Simulation summary

Q: What does GGA-PBEsol give for SrAgO2 (space group P4/mmm) (+1.6% uniaxial strain along [001])?
A: The D(E) averaged from about 0.2 eV below to about 0.2 eV above E<sub>F</sub> is 0.154 states/eV per atom, the mean magnitude of the group velocity on the Fermi surface is 8.282 10⁵ m/s, the strain energy E<sub>s</sub> is 1.511 meV atom⁻¹ and the uniaxial stress (tension positive) is 2.063 GPa.

Task: estimate the r²SCAN result for YTeF (space group Cmcm).
Answer: theoretical bandgap 1.74 eV

Task: estimate the r²SCAN result for rhombohedral Sn<sub>2</sub>ZnFeO<sub>6</sub> (space group No. 146).
Answer: V/N 11.5 Å3/atom

Task: estimate the BEEF-vdW result for rhombohedral WSSe (space group No. 160) (+1.5% biaxial strain parallel to (0001)).
Answer: V/N 21.4 Å3/atom

Q: What does MACE-MPA-0+D3(BJ) (machine-learned potential) give for rhombohedral AgCaSeCl (space group No. 166) (-1.5% biaxial strain parallel to (0001))?
A: The strain energy E<sub>s</sub> is 2.354 meV atom⁻¹ and the mean in-plane normal stress in the tension-positive convention is -1.063 GPa.

Task: estimate the GGA-PBEsol result for trigonal ordered HgS<sub>0.25</sub>Se<sub>0.75</sub> (space group No. 156).
Answer: elastic stiffness c44 11.99 GPa, Poisson's ratio ν<sub>H</sub> in the Hill approximation 0.377, longitudinal acoustic velocity (polycrystalline average) 3.004 km s⁻¹, speed of sound (shear waves, polycrystal) 1.336 km s⁻¹ and θ<sub>D</sub> from the mean sound velocity 147.9 K

Q: What does GGA-PBEsol give for cubic Mo<sub>2</sub>Nb (space group No. 227)?
A: The bulk modulus K is 237 GPa.

Q: What does GGA-PBEsol give for trigonal SrSbBiO<sub>6</sub> (space group No. 149) (ε_[11-20] = +3%, uniaxial)?
A: The V/N is 15.3 Å3/atom.

Q: What does PET-MAD-S 1.6 (machine-learned potential) give for TiS2 (space group P42/mnm) (at 4 GPa)?
A: The lowest zone-centre optic mode frequency (negative when imaginary) is -36.60 cm^-1.

Q: What does r²SCAN give for Y4Hf3ZrBi4 (space group C2/m)?
A: The lowest zone-centre optic mode frequency (negative when imaginary) is -30.12 cm^-1.

Q: What does r²SCAN give for trigonal AlGa<sub>2</sub>PAs<sub>2</sub> (space group No. 156)?
A: The theoretical bandgap is 1.54 eV.

Q: What does r2SCAN+SOC give for trigonal LaMg<sub>2</sub>As<sub>2</sub> (space group No. 164)?
A: The theoretical bandgap is 0.00 eV.

Task: estimate the vdW-DF2 result for monoclinic Au<sub>3</sub>Na<sub>3</sub>H<sub>4</sub>F<sub>2</sub> (space group No. 8).
Answer: formation energy per atom -1.00 eV/atom

Q: What does r2SCAN-L give for NiTe (space group R-3m) (+2% uniaxial strain along [1-100], other dimensions held)?
A: The theoretical bandgap is 0.00 eV.

Q: What does GGA-PBEsol give for rhombohedral Sc<sub>2</sub>NO (space group No. 166)?
A: The orientation-averaged ρλ product is 10.66 10⁻¹⁶ Ω m², the ρ<sub>0λ</sub> within the basal plane is 9.930 10⁻¹⁶ Ω m², the product of resistivity and electron mean free path along the c direction is 12.50 10⁻¹⁶ Ω m², the Poisson's ratio ν<sub>H</sub> in the Hill approximation is 0.209, the longitudinal acoustic velocity (polycrystalline average) is 9.291 km s⁻¹ and the speed of sound (shear waves, polycrystal) is 5.633 km s⁻¹.

Q: What does GGA-PBEsol give for KCd2InTe3Se (space group Cm)?
A: The speed of sound (shear waves, polycrystal) is 1.340 km s⁻¹ and the θ<sub>D</sub> from the mean sound velocity is 137.7 K.